| compound | symmetry | method | result |
|---|---|---|---|
| NaLiSiO3 | Cc | DFT-HSE06 | formation enthalpy -2.53 eV/atom |
| monoclinic Ag2PaF7 | C2/c | DFT-HSE06 | calculated band gap 3.86 eV |
| monoclinic NaBrF2 | C2/m | DFT-r2SCAN | K0 28 GPa |
| tetragonal CaBe(CO3)2 | P-4 | DFT-HSE06 | atomic volume 14.1 A^3/atom |
| tetragonal Cd3BeS4 | I-42m | PBEsol, at 300 K with vibrations | vibrationally corrected PBEsol equilibrium volume at 300 K 21.66 A^3/atom |
| monoclinic Mg38O38S3 | P2 | r2SCAN+rVV10 | density 3.45 g/cm³; energy relative to competing phases 30 meV per atom; cohesive energy per atom 5.24 eV/atom |
| trigonal Th2SiTe2 | P-3m1 | DFT-HSE06 | calculated band gap 0.19 eV |
| CsVF4 | P4/mmm | r2SCAN+U | density 4.23 g/cm³; energy relative to competing phases 12 meV per atom |
| Fe7Be5Si7 | I4mm | DFT-r2SCAN | largest site-resolved magnetic moment 0.18 Bohr magnetons; saturation magnetic polarisation Js 0.01 T; absolute value of the spin polarization at EF 76 %; energy of the lowest non-ferromagnetic order relative to the ferromagnetic state 0.0 meV per magnetic atom |
| tetragonal CoFe2Se4 | I-4 | r2SCAN+rVV10 | density 5.10 g/cm³; energy relative to competing phases 90 meV per atom; cohesive energy per atom 3.95 eV/atom |
| tetragonal AgInAt2 | I4/mcm | DFT-HSE06 | formation enthalpy -0.33 eV/atom |
| tetragonal Ti2MoCu | P4/mmm | DFT-PBE | density 6.92 g/cm³; energy relative to competing phases -8 meV per atom; cohesive energy per atom 5.24 eV/atom; total density of states (TDOS) at EF 0.97 per eV per atom |